[DFT (r2SCAN)] Mo7Nb9 (Pm-3m), substitutional tantalum impurity at the niobium site (Ta_Nb) (next to 8 Nb), 1 of 18 replaced: substitution energy = 0.02 eV
[DFT (r2SCAN)] Ca4Se3(10-11) surface (R-3m), slab thickness = 3.5 Å: surface formation energy = 0.70 J m-2
[PET-OMAD-S (machine-learned potential)] PdPt6Mg (Fm-3m), neutral palladium on the magnesium site (Pd_Mg), 32-atom simulation cell, with respect to the elemental phases: formation enthalpy = 2.38 eV
[r2SCAN+SOC] InNaFr2F6 (Fm-3m): direction-averaged hole mass m_h (harmonic mean) = 1.478 mₑ
[r2SCAN+rVV10] HgCu2SiS2Te2 (C2), substitutional silver impurity at the copper site (Ag_Cu), 1 of 8 replaced: calculated largest spacing between adjacent energy levels near the Fermi level = 0.419 eV, calculated highest occupied to lowest unoccupied eigenvalue gap = 0.419 eV
[DFT (LDA)] ZnGeO3 (Pnma), S substituting for O (4-fold site), 1 in 24 (remark: doubtful: it includes the strain energy of another functional's geometry): substitution energy = 3.98 eV
[B1WC] α-quartz SiO2, substitutional selenium impurity at the silicon site (Se_Si), 1 of 9 replaced: calculated largest spacing between adjacent energy levels near the Fermi level = 5.470 eV, calculated highest occupied to lowest unoccupied eigenvalue gap = 5.470 eV; vs experimental value: undoped SiO2 (quartz, P3121): band gap = 9.0 eV (approximate)
[r2SCAN+D4] ferruccite (NaBF4), (100) face, slab thickness = 6.8 Å (remark: doubtful: it includes the strain energy of another functional's geometry): surface formation energy = 0.20 J m-2
[DFT (r2SCAN)] HfFeCo4 (F-43m), Ni substituting for Co, 1 in 16: substitution energy = -0.01 eV
[DFT (r2SCAN)] LiScF4 (I41/a), (001) surface, 5.0 Å film: surface formation energy = 0.49 J m-2
[DFT-PBEsol] TiSi3C4 (Cm) (remark: doubtful): effective mass of electrons = 0.49 mₑ
[DFT (r2SCAN)] Sc4CuAg3O8 (Imm2): effective mass of electrons = 0.69 mₑ
[DFT-PBEsol] FeCo (Pm-3m): mean density of states in a window of roughly ±0.2 eV centred on E_F = 0.819 states/eV per atom, Fermi-surface average of v_F = 3.235 10⁵ m/s, spin polarization around the Fermi energy = -67.13 %, maximum site-projected spin moment = 2.683 Bohr magnetons; vs experimental value: ordered moment = 2.9 μB (for Fe, ordered alloy, neutron diffraction and magnetometer)
[vdW-DF3-opt1] NbPd7 (I4/mmm): mean density of states in a window of roughly ±0.2 eV centred on E_F = 0.531 states/eV per atom
[DFT (r2SCAN)] Ta3B2 (P4/mbm), substitutional antimony impurity at the tantalum site (Sb_Ta) (12-fold site), 1 of 18 replaced: lattice parameter a = 6.191 Å, c lattice constant = 3.299 Å, average of the 12 shortest interatomic distances from the doping site = 2.781 Å, volume change per atom = 0.649 %
[PET-MAD-S 1.6 (machine-learned potential)] NbHf5N6 (R32), substitutional titanium impurity at the hafnium site (Ti_Hf) (site 2 of 2), 1 of 20 replaced: substitution energy = 0.13 eV
[r2SCAN+rVV10] AlIn2AsSb2(100) surface (I-4m2), slab thickness = 4.4 Å: surface formation energy = 0.55 J m-2
[DFT-PBEsol] GaIr4Y2Ge3 (P-4m2), neutral gallium on the iridium site (Ga_Ir) (site 2 of 3), 30-atom simulation cell: mean density of states in a window of roughly ±0.4 eV centred on E_F = 0.536 states/eV per atom
[DFT (r2SCAN)] SnAg5 (Cmmm): E_f = 0.02 eV/atom
[DFT (r2SCAN)] Li4SSe (P4/mmm), neutral missing sulfur atom (v_S), 48-atom simulation cell, with respect to the elemental phases: formation enthalpy = 5.31 eV
[DFT-PBEsol] GaIn3Mg4(110) surface (P4/mmm), slab thickness = 6.8 Å: electron work function = 3.98 eV
[hybrid DFT (HSE06)] Sr2AuIn3 (Cm), Tl substituting for In (site 3 of 3), 1 in 12: substitution energy = 0.27 eV
[vdW-DF3-opt1] AlCu4(10-11) surface (P-3m1), slab thickness = 9.0 Å: electron work function = 4.68 eV
[DFT (r2SCAN)] Pt3Hf2Mg2(10-11) surface (R-3m), slab thickness = 3.9 Å: surface formation energy = 1.76 J m-2